Within DFT (PBEsol), a 2D slab of HfSnS2Se2 (remark: doubtful) is found to have an electron work function of 5.82 eV.

A sheet of TiSnS2Se2 was studied in HSE03 (remark: doubtful: this k-mesh is coarse for a metal), where its electron work function equals 6.18 eV.

A 2D slab of NbTe2 was studied in DFT (PBE), where its electron work function equals 5.02 eV.

A sheet of VSnS2Se2 was studied in DFT (PBE) (remark: doubtful), where its electron work function equals 5.56 eV.

A sheet of MoSSe was studied in DFT (PBEsol) (remark: doubtful), where its electron work function equals 4.48 eV.

A 2D slab of ZrSeTe (-3% biaxial strain in its plane) was studied in vdW-DF-cx (remark: doubtful), where its electron work function equals 4.84 eV.

Within r2SCAN meta-GGA, a 2D slab of SnTiSe2Te2 (remark: doubtful) is found to have an electron work function of 5.11 eV.

A 2D slab of LiSbSe2 (+2% biaxial strain in its plane) was studied in DFT (PBEsol) (remark: doubtful), where its electron work function equals 4.80 eV.

Within DFT-LDA, a 2D slab of FeSe (+0.5% biaxial strain in its plane) (remark: doubtful) is found to have an electron work function of 4.36 eV.

Within RPBE+SOC, a sheet of SnZrSe4 is found to have an electron work function of 5.67 eV.

Within r2SCAN meta-GGA, a 2D slab of SnZrTe4 (+2.4% uniaxial strain along a shortest lattice vector) is found to have an electron work function of 5.37 eV.

Within rSCAN, a sheet of NbS2 is found to have an electron work function of 6.28 eV.